First-principles data

We ran HSE06 on a Si vacancy with added 4 H near the interface of pseudomorphic Si0.75Ge0.25 on Si(001) (3.4 Å into the Si0.75Ge0.25 from interface 1) (remark: one site in one model; not checked against measurements) and found that its binding energy (positive if bound) relative to 4 separate atoms of interstitial H 8.3 Å into the Si0.75Ge0.25 (Fermi level at mid-gap of Si0.75Ge0.25) is 8.87 eV and its binding energy (positive if bound) relative to 4 separate atoms of interstitial H 8.3 Å into the Si0.75Ge0.25 (Fermi level at the CBM of Si0.75Ge0.25) is 6.17 eV.